First-principles data

- MoSi2 [I4/mmm], cleavage through a sheet of P on Si sites in the (001) plane, C11b structure, 2.44 P per nm² or 1 per 4 primitive cells of the plane, neutral cell, cut between atomic planes 1.33 Å apart, with Si outermost on both sides: PBEsol on rescaled r2SCAN geometries (remark: not checked against measurements) change in relaxed ideal work of fracture per P atom (energy at the new surface minus that in the bulk, negative if embrittling) -0.90 eV, relative change in relaxed work of separation with respect to the pure crystal -6.7 %, relaxed cleavage energy (sum over both faces) 4.92 J m⁻²